DFT results

At the r²SCAN level, Mg₆Ge₂Si in Immm shows an atomic volume of 21.4 Å³ per atom.

According to r²SCAN, VCrPt₃ in C2/c has an atomic volume of 14.6 Å³ per atom.

At the r2SCAN+rVV10 level, Ag2PbZrCl8 in P-1 shows an atomic volume of 25.9 Å³ per atom.

According to r²SCAN, HfCoIn₅ in P4/mmm has an atomic volume of 20.7 Å³ per atom.

At the r2SCAN+rVV10 level, NpO₂Cl in P2₁/m shows an atomic volume of 18.7 Å³ per atom.

At the r²SCAN level, Zr₂Au₃Zn₅ in Cmc2₁ shows an atomic volume of 17.1 Å³ per atom.

According to r²SCAN, Hf₂MoCo in P4/mmm has an atomic volume of 17.0 Å³ per atom.

At the r²SCAN level, TiAu₃Zn in C2/m shows an atomic volume of 16.6 Å³ per atom.

According to r²SCAN, PdAg₂Ga₈ in C2/m has an atomic volume of 17.8 Å³ per atom.

At the r²SCAN level, La₄Pd₁₂Sn in Im3̄m shows an atomic volume of 19.4 Å³ per atom.

At the r2SCAN+U level, MgMn₂GaO₆ in P1 shows an atomic volume of 9.8 Å³ per atom.

According to r2SCAN+U+rVV10, Cs₂AgCrCl₆ in P3̄m1 has an atomic volume of 27.7 Å³ per atom.